Computed values

formula  symmetry  functional  electronic permittivity by r2SCAN  observed
rutile SnO₂  P4₂/mnm  r2SCAN meta-GGA  4.09  electronic permittivity = 4 (rutile, directional average)